DFT results

polar orthorhombic (Pca21) HfO2 with Si on 6.25% of the cation sites, (111) film at 0% biaxial strain, one quasi-random Hf30Si2O64 cell, uniform polarization reversal with oxygen crossing the cation planes, through Pbcm; DFT (LDA) (remark: the same calculation in r2SCAN+rVV10 missed its lab check; real films switch at far lower fields); intrinsic coercive field from the path's steepest slope (forward): 21.1 MV/cm; intrinsic coercive field from the path's steepest slope (backward): 22.5 MV/cm